Q: What does PBEsol give for K2PdSe2 (Cmc21)?
A: The median photon energy hν for optical transitions is 3.548 eV.

Q: What does PBEsol give for WCrSi4C6 (P3m1)?
A: The DOS within ~0.4 eV of EF is 0.274 states/eV per atom, the spin polarization near the Fermi level is 15.40 % and the maximum spin magnetic moment on a single atom is 1.819 μB.